transition-state theory on PBE0-D3(BJ) gives the gas-phase reaction POCl3 + HF → POFCl2 + HCl (remark: not checked against measurements; the barrier from the reactants' complex may be much higher) a log10(k_obs/s⁻¹) under pseudo-first-order conditions, 100 Pa co-reactant, 200 °C of -17.6, a log10(k_obs/s⁻¹) under pseudo-first-order conditions, 100 Pa co-reactant, 300 °C of -13.9 and a log10(k_obs/s⁻¹) under pseudo-first-order conditions, 100 Pa co-reactant, 400 °C of -11.4.